[WC] Au4 Ni1 Sn10 (space group R-3m), (10-11) slab, 7.9 Å thick film (remark: doubtful: it includes the strain energy of another functional's geometry): γ_surf = 0.7 J m⁻²